compound; space group; method; calculated band-gap energy [eV]
Hf2SnS4Te2; Cm, no. 8; HISS; 0.00